Task: estimate the r2SCAN on HSE06 geometries result for substitutional germanium on the titanium site (GeTi) in anatase titania [I41/amd] (charge +1, spin 1/2, about Cs symmetry, nucleus: O with 1 Ge at 1.97 Å and 2 Ti at 2.09 to 2.30 Å, with the most spin) (remark: in a test radical the isotropic part was over 25% off the all-electron value).
Answer: isotropic ¹⁷O hyperfine constant A_iso -97.5 MHz and anisotropic part b of the ¹⁷O hyperfine interaction (A∥ = a_iso + 2b) -119 MHz

Task: estimate the DD-PBE0 on HSE06 geometries result for an oxygen self-interstitial (O_i) in alpha-quartz silicon dioxide (charge +1, spin 1/2, about C1 symmetry, nucleus: O with 1 O at 1.31 Å and 1 Si at 1.77 Å, part of the defect, 1.31 Å from the atom with the most spin).
Answer: isotropic ¹⁷O hyperfine constant A_iso -61.4 MHz, anisotropic part b of the ¹⁷O hyperfine interaction (A∥ = a_iso + 2b) -88.9 MHz, eQV_zz/h at the ¹⁷O nucleus -13.6 MHz and spin density integrated over the atom's Voronoi cell 0.483 electrons